Simulation summary

compound; symmetry; case; functional; remark; result
CeBr₃; P6₃/m; -; DFT-PBEsol; -; net magnetic moment μ 0.2 μB per atom
NiZrGe half-Heusler; -; (110) facet, film thickness 4.1 Å; PBEsol+DMFT; -; computed E_gap 0.4 eV
ordered GaTe₀.₂₅Se₀.₂₅S₀.₅; Pm; -; DFT (LDA); -; conduction-band effective mass 0.18 m₀
TiCuGe; I4/mmm; -; DFT-r2SCAN; -; electronic DOS in a window of about ±0.2 eV centered on the Fermi energy 0.335 states/eV per atom
Al₄GaAg₃La₂; P4̄m2; gallium-site lead (Pb_Ga), 1/4 substitution; DFT-r2SCAN; -; "lattice parameter a 4.436 angstrom; unit-cell parameter c 10.86 angstrom; average bond length at the dopant site (4 nearest neighbors) 2.804 angstrom; lattice volume change on a per-atom basis 1.237 %"
BaMg2AuAg; I4mm; (100) surface, 6.7 Å film; DFT-r2SCAN; -; "mean nearest-neighbor separation 2.901 angstrom; film thickness (nucleus to nucleus) 4.501 angstrom; closest atom–atom distance 2.698 angstrom"
Bi₂Sb₄S₄Te₅; Cm; 2D sheet, 2-layer slab; HSE12+SOC; -; computed E_gap 0.4 eV
CdSbO3; R3; -; DFT-HSE06; -; volume per atom 14 Å^3/atom
LiRaAgAs2; F222; -; DFT-HSE06; -; volume per atom 24 Å^3/atom
ordered Mg₀.₅Zn₀.₅SiO₃; C2/c; (110) facet, film thickness 12.9 Å; DFT (LDA); doubtful: it includes the strain energy of another functional's geometry; surface energy γ 1.3 J m⁻²
TiNb3C2As2; P3m1; (11-20) surface, 6.5 Å film; DFT-PBEsol; -; workfunction 4.2 eV
NiVBaAs₂; I4̄m2; (100) facet, film thickness 7.9 Å; DFT-r2SCAN; -; net magnetic moment μ 0.2 μB per atom